DFT results

We ran OFR2 on the (100) face of MgNi2P2 in I4/mmm (t_film = 11.5 Å) and found that its WF is 4.39 eV.
When a film with its surfaces parallel to the (10-10) planes of Y2RhGa3 (~14 Å thick, indexed on the ordered crystal's axes, outermost Ga replaced by Pb) is calculated with mBEEF, the WF is 3.27 eV.
We ran r²SCAN on a film with its surfaces parallel to the (10-10) planes of Nb4V2C3 (film thickness ca. 9 Å, Miller–Bravais indices {11-20} in the hexagonal parent, Ta substitution at the outermost Nb positions) (remark: doubtful) and found that its WF is 3.54 eV.
We ran PBEsol on the (110) surface of Y5Te in P4/mmm (10.7 Å film) and found that its WF is 2.97 eV.
When the (101) surface of Zr4CoPd in P4/mcc (8.2 Å film) is calculated with HSE06, the WF is 3.45 eV.
We ran PBEsol on a film with its surfaces parallel to the (010) planes of Ir2Pt (ca. 12 Å thick, outermost iridium exchanged for rhodium) and found that its WF is 5.47 eV.
We ran HSE06 on the (110) face of La5InSe4 in I4/m (t_film = 13.7 Å) and found that its WF is 2.35 eV.
When the (100) face of TiPt2Cu in I4/mmm (t_film = 5.8 Å) is calculated with PBEsol, the WF is 4.87 eV.